Calculated properties

bond scission of adsorbed CH2CHCHCH that gives CH2CHCCH* and H* on ruthenium (10-15)
functional: harmonic transition-state theory on optB88-vdW//rev-vdW-DF2
remark: the same calculation in rev-vdW-DF2 missed its lab check on barriers
log10 k_fwd (s⁻¹) at 200 °C: 9.5
log10 k_fwd (s⁻¹) at 300 °C: 10.1
log10 k_fwd (s⁻¹) at 400 °C: 10.6
base-10 logarithm of the per-site reverse rate constant in s⁻¹ at 300 °C and unit coverages: 5.1

reaction of adsorbed HI with adsorbed Br to form adsorbed HBr and adsorbed I on molybdenum (110)
functional: harmonic transition-state theory on rev-vdW-DF2
remark: this method missed its lab check on barriers
lg(kf/s⁻¹) at 200 °C, site-normalised, unit coverages: 10.8
lg(kf/s⁻¹) at 300 °C, site-normalised, unit coverages: 11.1
lg(kf/s⁻¹) at 400 °C, site-normalised, unit coverages: 11.3
base-10 logarithm of the per-site reverse rate constant in s⁻¹ at 300 °C and unit coverages: 11.9